Within DFT-HSE06, substitutional Zn on an Hf site near the amorphous HfO2/amorphous InGaZn4O7 interface (a-HfO2 side, 1.0 Å from interface 1, site with 5 O nearest neighbors) (remark: one site in one model; this method missed its lab check) is found to have an E_t − E_v (+2/0), a-InGaZn4O7 of 1.33 eV, a (+2/0) charge transition level below the CBM of amorphous InGaZn4O7 of 1.14 eV, an E_t − E_v (+2/0), a-HfO2 of 1.07 eV and a (+2/0) charge transition level below the CBM of amorphous HfO2 of 4.49 eV.
Within HISS, an O vacancy with 2 N in place of 2 O beside it near the interface of amorphous Al2O3 on amorphous InGaZn4O7 (within non-crystalline Al2O3, 0.2 Å from interface no. 1) (remark: one site in one model; a metastable level in HSE06; the glass itself may hold the carrier; a nearby site is lower; a lower state of another sort isn't counted; includes a wider rearrangement of the stack; the same calculation in HSE06 missed its lab check) is found to have an E_t − E_v (+2/+1), a-InGaZn4O7 of 2.54 eV.